DFT results

With RPBE//rev-vdW-DF2, we obtain for the loss of one H atom from adsorbed CH₃NH₂ to the Ru(0001) surface, leaving CH₂NH₂* and H* (remark: not checked against measurements) a reaction energy (each species adsorbed separately) of 0.11 eV. Calculations on the reaction ZnEt2 → ZnC2H5* + C2H5* (ZnEt2 = diethylzinc) on bare Mo(110) (1.12 nm² cell) with rev-vdW-DF2//r2SCAN+rVV10 (remark: not checked against measurements) yield a reaction energy (from the separated reactants to the adsorbed products) of -2.43 eV.